Simulation summary

According to ωB97M-V/SMD//B3LYP-D4 with no outer waters, the neutral complex [Y(C₆H₄O₂)(OH)(H₂O)₅] in water (dodecahedral, singlet, ligand bound by 2 phenolic O; ligand, in any protonation state: catecholate) has an intrinsic atomic orbital charge on Y of 1.35 e, an intrinsic atomic orbital charge on the catecholate ligand of -1.37 e, an intrinsic atomic orbital charge on the hydroxide ligand of -0.59 e, a mean intrinsic atomic orbital charge per water ligand of 0.12 e and an intrinsic atomic orbital charge on the most positive H of 0.429 e.